formula; symmetry; case; theory; remark; result
MgZn2S3; #156; biaxially strained by +3% in the (0001) plane; DFT (LDA); -; "strain energy 14.80 meV atom⁻¹; average in-plane normal stress (+ tensile, − compressive) 4.053 GPa"
Si2CO6; #5; +1% [010] uniaxial strain; SevenNet-l3i5 (machine-learned potential); -; "strain energy 0.409 meV atom⁻¹; applied uniaxial stress (σ > 0 for tension) 1.223 GPa"
Mg3PAs; #67; biaxially strained by -1% in the (100) plane; DFT-PBEsol; -; "strain energy 1.729 meV atom⁻¹; average in-plane normal stress (+ tensile, − compressive) -1.232 GPa"
MgZnCu; #74; +3.6% [100] uniaxial strain; SevenNet-l3i5 (machine-learned potential); -; "strain energy 4.259 meV atom⁻¹; applied uniaxial stress (σ > 0 for tension) 2.381 GPa"
tsumoite (bismuth monotelluride); -; biaxially strained by +1.6% in the (0001) plane; PET-OMat-S+D3(BJ) (machine-learned potential); -; "strain energy 2.667 meV atom⁻¹; average in-plane normal stress (+ tensile, − compressive) 0.770 GPa"
fluorite-type cobalt disilicide; #225; biaxially strained by -1.5% in the (111) plane; PET-OMAD-S (machine-learned potential); -; "strain energy 6.273 meV atom⁻¹; average in-plane normal stress (+ tensile, − compressive) -5.078 GPa"
SrSnO3 (strontium stannate); #74; biaxially strained by +0.75% in the (001) plane; MACE-MPA-0+D3(BJ) (machine-learned potential); -; "strain energy 1.211 meV atom⁻¹; average in-plane normal stress (+ tensile, − compressive) 1.888 GPa"
Cd4S3Se; #215; uniaxial [110] strain of +2%, laterally clamped; Stillinger-Weber (force field); -; "strain energy 3.508 meV atom⁻¹; applied uniaxial stress (σ > 0 for tension) 2.174 GPa"
3C-silicon carbide; #216; biaxially strained by +1% in the (111) plane; DFT-PBE; -; "strain energy 3.511 meV atom⁻¹; average in-plane normal stress (+ tensile, − compressive) 5.508 GPa"
SrPbTi2O6; I4mm; -2.25% uniaxial strain along [001]; DFT-PBEsol; -; "strain energy 2.153 meV atom⁻¹; applied uniaxial stress (σ > 0 for tension) -2.692 GPa"
Fe2CoNiB2; #42; biaxially strained by +2.25% in the (001) plane; DFT (LDA); doubtful; strain energy 9.127 meV atom⁻¹
Mo6PtAl; Pm-3; -0.8% biaxial strain in the (110) plane; PET-OMat-S (machine-learned potential); -; "strain energy 2.255 meV atom⁻¹; average in-plane normal stress (+ tensile, − compressive) -2.949 GPa"
PbF2; Fm-3m; -1.5% biaxial strain in the (111) plane; LAK; -; "strain energy 3.108 meV atom⁻¹; average in-plane normal stress (+ tensile, − compressive) -1.579 GPa"
Zr3Si3N8; #146; biaxially strained by -1.2% in the (0001) plane; DFT-PBEsol; -; "strain energy 3.577 meV atom⁻¹; average in-plane normal stress (+ tensile, − compressive) -4.178 GPa"
Ta2MoCo9; #166; -0.8% [0001] uniaxial strain; PET-OMat-S (machine-learned potential); -; "strain energy 0.851 meV atom⁻¹; applied uniaxial stress (σ > 0 for tension) -2.934 GPa"
ScGaAl2O6; R3; +1.5% uniaxial strain along [0001], other dimensions held; DFT-PBEsol; -; "strain energy 1.900 meV atom⁻¹; applied uniaxial stress (σ > 0 for tension) 4.757 GPa"
Ti2GeO6; #21; +1.2% [100] uniaxial strain; CHGNet 0.3.0 (machine-learned potential); -; "strain energy 0.285 meV atom⁻¹; applied uniaxial stress (σ > 0 for tension) 0.395 GPa"
Sn3Ge3N8; #146; biaxially strained by -2.4% in the (0001) plane; DFT-PBEsol; -; "strain energy 11.94 meV atom⁻¹; average in-plane normal stress (+ tensile, − compressive) -5.807 GPa"
InAuS3; Cc; +0.75% biaxial strain in the (001) plane; PET-OMAD-S (machine-learned potential); -; "strain energy 0.353 meV atom⁻¹; average in-plane normal stress (+ tensile, − compressive) 0.320 GPa"
CsI (cesium iodide); #225; biaxially strained by -1.5% in the (001) plane; DFT-PBE; -; "strain energy 2.014 meV atom⁻¹; average in-plane normal stress (+ tensile, − compressive) -0.361 GPa"
InGaPAs; #156; biaxially strained by -1.6% in the (0001) plane; DFT-r2SCAN; -; "strain energy 5.999 meV atom⁻¹; average in-plane normal stress (+ tensile, − compressive) -2.494 GPa"
SrY2Si2; P4mm; +2% uniaxial strain along [001]; SevenNet-0 (machine-learned potential); doubtful: it relaxed to a cell whose proportions differ from the given one's by over 8%; "strain energy 1.522 meV atom⁻¹; applied uniaxial stress (σ > 0 for tension) 0.688 GPa"
orthorhombic tridymite (silica); #20; -3% [010] uniaxial strain; rigid-ion Morse (force field); doubtful: it relaxed to a cell whose proportions differ from the given one's by over 8%; "strain energy 3.544 meV atom⁻¹; applied uniaxial stress (σ > 0 for tension) -2.298 GPa"
SiGe; #166; biaxially strained by +2% in the (10-10) plane; Tersoff (force field); -; "strain energy 9.373 meV atom⁻¹; average in-plane normal stress (+ tensile, − compressive) 3.432 GPa"